{"compound": "gaseous SnMe(NMe2)2", "system": "name: bis(dimethylamido)(methyl)tin", "method": "G0W0@ωB97X-D3(BJ)//ωB97X-D3(BJ)", "remark": "not checked against measurements", "binding energy of occupied level 7 (counted from the highest, with levels of like energy grouped) [eV]": 10.7, "binding energy of occupied level 8 (counted from the highest, with levels of like energy grouped) [eV]": 11.0, "binding energy of occupied level 9 (counted from the highest, with levels of like energy grouped) [eV]": 12.8, "binding energy of occupied level 10 (counted from the highest, with levels of like energy grouped) [eV]": 13.4, "binding energy of occupied level 11 (counted from the highest, with levels of like energy grouped) [eV]": 13.6, "binding energy of occupied level 12 (counted from the highest, with levels of like energy grouped) [eV]": 13.9}
{"compound": "gaseous MoO(OMe)2", "system": "name: dimethoxooxomolybdenum", "method": "G0W0@ωB97X-D3(BJ)//ωB97X-D3(BJ)", "remark": "not checked against measurements; a ground state's spin is unsure", "binding energy of occupied level 7 (counted from the highest, with levels of like energy grouped) [eV]": 16.0, "binding energy of occupied level 8 (counted from the highest, with levels of like energy grouped) [eV]": 16.4, "binding energy of occupied level 9 (counted from the highest, with levels of like energy grouped) [eV]": 16.7, "binding energy of occupied level 10 (counted from the highest, with levels of like energy grouped) [eV]": 22.6, "binding energy of occupied level 11 (counted from the highest, with levels of like energy grouped) [eV]": 27.3, "binding energy of occupied level 12 (counted from the highest, with levels of like energy grouped) [eV]": 31.0}
{"compound": "gaseous NbO(NH2)2", "system": "name: diamidooxoniobium", "method": "G0W0@ωB97X-D3(BJ)//ωB97X-D3(BJ)", "remark": "not checked against measurements", "binding energy of occupied level 7 (counted from the highest, with levels of like energy grouped) [eV]": 13.6, "binding energy of occupied level 8 (counted from the highest, with levels of like energy grouped) [eV]": 14.0, "binding energy of occupied level 9 (counted from the highest, with levels of like energy grouped) [eV]": 16.6, "binding energy of occupied level 10 (counted from the highest, with levels of like energy grouped) [eV]": 26.1, "binding energy of occupied level 11 (counted from the highest, with levels of like energy grouped) [eV]": 26.5}
{"compound": "gaseous 1,2,4,5-C6H2F4", "system": "name: 1,2,4,5-tetrafluorobenzene", "method": "G0W0@ωB97X-D3(BJ)//ωB97X-D3(BJ)", "binding energy of occupied level 7 (counted from the highest, with levels of like energy grouped) [eV]": 15.9, "binding energy of occupied level 8 (counted from the highest, with levels of like energy grouped) [eV]": 16.3, "binding energy of occupied level 9 (counted from the highest, with levels of like energy grouped) [eV]": 16.6, "binding energy of occupied level 10 (counted from the highest, with levels of like energy grouped) [eV]": 16.8, "binding energy of occupied level 11 (counted from the highest, with levels of like energy grouped) [eV]": 17.3, "binding energy of occupied level 12 (counted from the highest, with levels of like energy grouped) [eV]": 17.5}
{"compound": "gaseous SiH3(NEt2)", "system": "name: (diethylamino)silane", "method": "G0W0@ωB97X-D3(BJ)//ωB97X-D3(BJ)", "binding energy of occupied level 7 (counted from the highest, with levels of like energy grouped) [eV]": 14.6, "binding energy of occupied level 8 (counted from the highest, with levels of like energy grouped) [eV]": 14.6, "binding energy of occupied level 9 (counted from the highest, with levels of like energy grouped) [eV]": 16.1, "binding energy of occupied level 10 (counted from the highest, with levels of like energy grouped) [eV]": 16.3, "binding energy of occupied level 11 (counted from the highest, with levels of like energy grouped) [eV]": 17.9, "binding energy of occupied level 12 (counted from the highest, with levels of like energy grouped) [eV]": 19.4}
{"compound": "gaseous SiF2(SMe)", "system": "name: difluoro(methanethiolato)silicon", "method": "G0W0@ωB97X-D3(BJ)//ωB97X-D3(BJ)", "remark": "not checked against measurements", "binding energy of occupied level 7 (counted from the highest, with levels of like energy grouped) [eV]": 15.4, "binding energy of occupied level 8 (counted from the highest, with levels of like energy grouped) [eV]": 15.6, "binding energy of occupied level 9 (counted from the highest, with levels of like energy grouped) [eV]": 15.7, "binding energy of occupied level 10 (counted from the highest, with levels of like energy grouped) [eV]": 15.7, "binding energy of occupied level 11 (counted from the highest, with levels of like energy grouped) [eV]": 15.9, "binding energy of occupied level 12 (counted from the highest, with levels of like energy grouped) [eV]": 15.9}
{"compound": "gaseous Hf(OMe)4(thf)", "system": "name: tetramethoxo(tetrahydrofuran)hafnium", "method": "G0W0@ωB97X-D3(BJ)//ωB97X-D3(BJ)", "remark": "not checked against measurements", "binding energy of occupied level 7 (counted from the highest, with levels of like energy grouped) [eV]": 12.5, "binding energy of occupied level 8 (counted from the highest, with levels of like energy grouped) [eV]": 12.8, "binding energy of occupied level 9 (counted from the highest, with levels of like energy grouped) [eV]": 13.0, "binding energy of occupied level 10 (counted from the highest, with levels of like energy grouped) [eV]": 14.3, "binding energy of occupied level 11 (counted from the highest, with levels of like energy grouped) [eV]": 14.4, "binding energy of occupied level 12 (counted from the highest, with levels of like energy grouped) [eV]": 14.5}
{"compound": "gaseous SiF3(NH3)", "system": "name: amminetrifluorosilicon", "method": "G0W0@ωB97X-D3(BJ)//ωB97X-D3(BJ)", "remark": "not checked against measurements", "binding energy of occupied level 7 (counted from the highest, with levels of like energy grouped) [eV]": 15.6, "binding energy of occupied level 8 (counted from the highest, with levels of like energy grouped) [eV]": 16.3, "binding energy of occupied level 9 (counted from the highest, with levels of like energy grouped) [eV]": 16.8, "binding energy of occupied level 10 (counted from the highest, with levels of like energy grouped) [eV]": 17.1, "binding energy of occupied level 11 (counted from the highest, with levels of like energy grouped) [eV]": 17.2, "binding energy of occupied level 12 (counted from the highest, with levels of like energy grouped) [eV]": 18.7}
{"compound": "gaseous TaO2Cl", "system": "name: chlorodioxotantalum", "method": "G0W0@ωB97X-D3(BJ)//ωB97X-D3(BJ)", "remark": "not checked against measurements", "binding energy of occupied level 7 (counted from the highest, with levels of like energy grouped) [eV]": 13.5, "binding energy of occupied level 8 (counted from the highest, with levels of like energy grouped) [eV]": 14.0, "binding energy of occupied level 9 (counted from the highest, with levels of like energy grouped) [eV]": 25.0, "binding energy of occupied level 10 (counted from the highest, with levels of like energy grouped) [eV]": 27.8}
{"compound": "gaseous AcOMe", "system": "name: methyl acetate", "method": "G0W0@ωB97X-D3(BJ)//ωB97X-D3(BJ)", "binding energy of occupied level 7 (counted from the highest, with levels of like energy grouped) [eV]": 15.3, "binding energy of occupied level 8 (counted from the highest, with levels of like energy grouped) [eV]": 16.6, "binding energy of occupied level 9 (counted from the highest, with levels of like energy grouped) [eV]": 17.0, "binding energy of occupied level 10 (counted from the highest, with levels of like energy grouped) [eV]": 19.2}
{"compound": "gaseous Ti(OMe)4(SMe2)", "system": "name: (dimethyl sulfide)tetramethoxotitanium", "method": "G0W0@ωB97X-D3(BJ)//ωB97X-D3(BJ)", "remark": "not checked against measurements", "binding energy of occupied level 7 (counted from the highest, with levels of like energy grouped) [eV]": 11.6, "binding energy of occupied level 8 (counted from the highest, with levels of like energy grouped) [eV]": 12.9, "binding energy of occupied level 9 (counted from the highest, with levels of like energy grouped) [eV]": 14.3, "binding energy of occupied level 10 (counted from the highest, with levels of like energy grouped) [eV]": 14.4, "binding energy of occupied level 11 (counted from the highest, with levels of like energy grouped) [eV]": 14.8, "binding energy of occupied level 12 (counted from the highest, with levels of like energy grouped) [eV]": 14.8}
{"compound": "gaseous RhMe2", "system": "name: dimethylrhodium", "method": "G0W0@ωB97X-D3(BJ)//ωB97X-D3(BJ)", "remark": "not checked against measurements", "binding energy of occupied level 7 (counted from the highest, with levels of like energy grouped) [eV]": 10.7, "binding energy of occupied level 8 (counted from the highest, with levels of like energy grouped) [eV]": 10.9, "binding energy of occupied level 9 (counted from the highest, with levels of like energy grouped) [eV]": 13.5, "binding energy of occupied level 10 (counted from the highest, with levels of like energy grouped) [eV]": 14.0, "binding energy of occupied level 11 (counted from the highest, with levels of like energy grouped) [eV]": 21.5}